Simulation summary

- PdIrSr2O6 in P-1: HISS highest spin moment of any atom 1.463 μB
- FeTlRb2O4 in I-4: r2SCAN (remark: not the ground state) θD from the mean sound velocity 184.7 K
- PdSrP in P213, (001) surface, 12.7 Å film: BLYP workfunction 2.9 eV
- Nb4Ta5Zr in P4/mmm: PET-MAD-S 1.6 (machine-learned potential) bulk modulus B 117 GPa
- TiZr2Ba3O9 in P-3m1: HISS calculated largest energy gap near the Fermi level 4.812 eV, calculated electronic gap between occupied and empty levels 4.812 eV
- NbTa4Ti3C4 in P3m1: HSE06 mean density of states in a window of roughly ±0.4 eV centred on EF 0.444 states/eV per atom
- La3N2S in P-3m1, (11-20) surface, 3.8 Å film: HSE06 (remark: doubtful: it includes the strain energy of another functional's geometry) surface energy σ 0.7 J/m²
- CdPb4S3Se2 in R3m, (11-20) surface, 6.2 Å film: HISS (remark: doubtful: the cell's symmetry or starting geometry may have kept it from a lower structure) electron affinity (EA) 3.9 eV
- Sn2Ru in I4/mcm, (100) surface, 12.7 Å film: r2SCAN workfunction 4.4 eV
- Fe6V7 in R-3m: r2SCAN (remark: doubtful) bulk modulus B 180 GPa
- ThSe in Pm-3m: PBEsol formation enthalpy -1.5 eV atom⁻¹
- AlNiGd in P-62m, (10-10) surface, 11.8 Å film: PBEsol workfunction 3.0 eV